Calculated properties

Task: estimate the LDA result for ordered In0.5Ga0.5N [P3m1] (remark: without LO-TO splitting).
Answer: top zone-centre optical mode 663 cm-1